First-principles data

compound, case, theory, remark, "F 1s CLS (ref. F bonded to S in SF4 gas, heavy-neighbour distance 1.56 Å) [eV]", "initial-state part of the F 1s shift (relative to F bonded to S in gaseous SF4, 1.56 Å from its heavy neighbour) [eV]", "final-state (screening) part of the F 1s shift (relative to F bonded to S in gaseous SF4, 1.56 Å from its heavy neighbour) [eV]"
"hydroxylated monoclinic HfO2(-111), with 2.3 terminal OH and 2.3 bridging OH per nm²", "F atom (bonded to S; 2.6 Å above the adsorbate-free surface's top heavy atom) of intact adsorbed SF4, coverage 0.76 per nm²", r2SCAN ΔSCF on r2SCAN+rVV10 geometries, "not checked against measurements; partly dissociated, with a bond stretched by over 18%; at best metastable, as a reacted form is lower", -2.65, -0.98, -1.67